## Ba2CaF6 (space group Immm)
DFT (PBEsol) results
formation energy: -3.89 eV per atom

## ZnIn2GeN4 (space group I-42m)
r2SCAN meta-GGA results
formation energy: -0.17 eV per atom